Computed values

Calculations on the reaction RuCp2 → Ru(C5H5)* + C5H5* (opening one of the surface's Si-O bonds; RuCp2 = bis(cyclopentadienyl)ruthenium) on Cl-terminated α-cristobalite SiO2(101) (4.9 Cl/nm²) (1.63 nm² cell) with optB88-vdW//r2SCAN+rVV10 (remark: not checked against measurements; other bonds change too) yield a reaction energy (from the separated reactants to the adsorbed products) of 4.99 eV.
With HSE06-D3(BJ)//r2SCAN+rVV10, we obtain for the reaction MoCl5 → MoCl4* + Cl* at a full inhibitor layer of trimethoxy(phenyl)silane (bound by SiPh(OMe)3 + H* → SiC8H11O2* + CH4O; 1.8 per nm²) on amorphous Al2O3 surface with an OH density of 7.2 nm⁻² (1.11 nm² cell) (remark: not checked against measurements; in the adsorbed product the ligand only bridges to the surface; one patch of a glass that a learned potential made; the slab has a lower form) a reaction energy (from the separated reactants to the adsorbed products) of -1.15 eV.
Calculations on the reaction Hf(NMe2)4 → HfC8H24N4(H)* (in which the surface's O-H bond parts, with what it took from the surface in brackets; Hf(NMe2)4 = tetrakis(dimethylamido)hafnium) at a full inhibitor layer of (dimethylamino)dimethyl(3,3,3-trifluoropropyl)silane (bound by SiMe2(C2H4CF3)(NMe2) + H* → SiC5H10F3* + C2H7N; 1.7 per nm²) on amorphous HfO2 surface with an OH density of 6.7 nm⁻² (1.19 nm² cell) with rev-vdW-DF2//r2SCAN+rVV10 (remark: not checked against measurements; a product has no bond to the surface, and might desorb; one patch of a glass that a learned potential made) yield a reaction energy (from the separated reactants to the adsorbed products) of -0.14 eV.
With r2SCAN+rVV10, we obtain for the reaction Ru(tmm)(CO)3 → Ru(tmm)(CO)2* + CO* (Ru(tmm)(CO)3 = tricarbonyl(trimethylenemethane)ruthenium) at a full inhibitor layer of dichlorodimethylsilane (bound by SiMe2Cl2 → SiC2H6Cl* + Cl*; 1.7 per nm²) on clean (100)-oriented TiN surface (1.78 nm² cell) (remark: not checked against measurements) a reaction energy (from the separated reactants to the adsorbed products) of -0.14 eV.
With optB88-vdW//r2SCAN+rVV10, we obtain for the reaction TaCl5 → TaCl4* + Cl* at a full inhibitor layer of (dimethylamino)trimethylsilane (bound by SiMe3(NMe2) → SiC5H14N* + ½ H2; 1.9 per nm²), less one molecule per cell, on clean Ru(0001) surface (1.57 nm² cell) (remark: not checked against measurements) a reaction energy (from the separated reactants to the adsorbed products) of -3.80 eV.
With rev-vdW-DF2//r2SCAN+rVV10, we obtain for the reaction O-H* + MoO2Cl2 → O-MoO2Cl* + HCl at a full inhibitor layer of ethanol (bound by EtOH + OH* → C2H5O* + H2O; 3.4 per nm²), less one molecule per cell, on amorphous MoO3 with 4.1 OH per nm² (a model of molybdenum's native oxide) (1.46 nm² cell) (remark: not checked against measurements; a structure isn't fully relaxed; one patch of a glass that a learned potential made) a reaction energy (from the separated reactants to the separated products) of 0.02 eV.
Calculations on the reaction [C4H9S]* + HfCl4 → Cl* + [C4H9S]HfCl3 at a full inhibitor layer of butanethiol (bound by BuSH → C4H9S* + ½ H2; 5.6 per nm²) on bare Cu(110) (1.08 nm² cell) with optB88-vdW//r2SCAN+rVV10 (remark: not checked against measurements) yield a reaction energy (from the separated reactants to the separated products) of 1.10 eV.
Calculations on the reaction Si-H* + MoOCl4 → Si-(MoOCl4·H)* on H/Si(110) (1 H on each first-layer Si) (1.25 nm² cell) with HSE06-D3(BJ)//r2SCAN+rVV10 (remark: not checked against measurements) yield a reaction energy (from the separated reactants to the adsorbed products) of -0.57 eV.
With rev-vdW-DF2//r2SCAN+rVV10, we obtain for the reaction O-H* + Mo(MeCp)(CO)2(NO) → O-Mo(CO)2(NO)* + MeCpH (Mo(MeCp)(CO)2(NO) = dicarbonyl(methylcyclopentadienyl)(nitrosyl)molybdenum) on amorphous WO3, OH coverage 4.1 nm⁻² (native WOx model) (1.46 nm² cell) (remark: not checked against measurements; one patch of a glass that a learned potential made) a reaction energy (from the separated reactants to the adsorbed products) of -0.46 eV, a reaction energy (from the separated reactants to the separated products) of 0.23 eV and a desorption energy of the gaseous product of 0.70 eV.
With ωB97M-V//r2SCAN+rVV10, we obtain for the reaction C4H7O2* + H2O → nPrCOOH + OH* at a full inhibitor layer of butanoic acid (bound by nPrCOOH + NH2* → C4H7O2* + NH3; 4.3 per nm²) on amorphous Si3N4 with 4.3×10¹⁴ cm⁻² NH2 and 4.3×10¹⁴ cm⁻² NH (1.16 nm² cell) (remark: r2SCAN+rVV10 missed its lab check on layers' densities and losses; its edge-sharing tetrahedra may be unusually reactive; one patch of a glass that a learned potential made; the slab has a lower form) a reaction energy (from the separated reactants to the adsorbed products) of -0.34 eV, a reaction energy (from the separated reactants to the separated products) of 0.30 eV and a desorption energy of the gaseous product of 0.64 eV.
With r2SCAN+rVV10, we obtain for the reaction Ge-H* + MoO2Cl2 → Ge-MoO2Cl* + HCl on Si0.5Ge0.5(100) with Si–Ge dimers each carrying OH on the Si and H on the Ge, the OH alternating sides along the row (1.22 nm² cell) (remark: not checked against measurements; one random arrangement of the alloy; other bonds change too) a reaction energy (from the separated reactants to the adsorbed products) of -0.27 eV, a reaction energy (from the separated reactants to the separated products) of 0.30 eV and a desorption energy of the gaseous product of 0.57 eV.